We ran DFT-PBEsol on TaNbO5 (space group Pm) and found that its unit-cell parameter a is 3.841 Å, its lattice parameter b is 3.855 Å and its c-axis length is 6.775 Å.
We ran AM05 on the (11-20) face of intermetallic MgLaAu2Zn2 (space group P-3m1, no. 164) (8.9 Å film) and found that its electronic DOS in a window of about ±0.2 eV centered on the Fermi energy is 0.583 states/eV per atom.
When substitutional cadmium on the aluminum site (Cd_Al) in Cu2GaAlSe4 (copper gallium aluminum selenide) (space group I-42m, no. 121) (1 in 5) is calculated with SevenNet-l3i5 (machine-learned potential), the energy of substitution is 0.9 eV.
When neutral hydrogen at an interstitial site (H_i) in CsGeO6I (space group P312, no. 149) (27-atom cell) is calculated with TASK, the total magnetic moment per cell is 1 μB and the maximum site-projected spin moment is 0.178 μB.
When substitutional arsenic on the magnesium site (As_Mg) in wurtzite magnesium telluride (1 in 18) is calculated with DFT-PBEsol, the total magnetic moment per cell is 1 μB and the maximum site-projected spin moment is 0.422 μB.
When a (010) film of YAlO3 (about 11 Å thick (on the ordered crystal's own axes)) is calculated with optB86b-vdW, the IP is 6.3 eV.
We ran DFT (r2SCAN) on Ni2CuAl5 (space group R3m) and found that its electronic DOS in a window of about ±0.2 eV centered on the Fermi energy is 0.393 states/eV per atom.
When TiCoP (space group Pnma) is calculated with HISS, the electronic DOS in a window of about ±0.4 eV centered on the Fermi energy is 0.186 states/eV per atom.